With PET-MAD-S 1.6+D3(BJ) (machine-learned potential), we obtain for YInSe2S [Cm] a G_Hill of 17.75 GPa, an E_VRH of 45.76 GPa, a maximum zone-centre vibrational frequency of the computational cell of 358.9 cm-1, a ΔH_mix relative to YInSe3 (P3m1) and YInS3 (P3m1) of 16.34 meV per atom and a ν (Hill average) of 0.289. Calculations on Ta4CoRu7Al4 intermetallic [P-43m] with PET-OMat-S (machine-learned potential) yield a G_Hill of 115.5 GPa, an E_VRH of 296.1 GPa, a maximum zone-centre vibrational frequency of the computational cell of 351.7 cm-1, a ΔH_mix relative to TaCo2Al (Fm-3m) and TaRu2Al (Fm-3m) of 13.82 meV per atom, a ν (Hill average) of 0.281 and a longitudinal sound speed in the polycrystalline material of 5.784 km/s.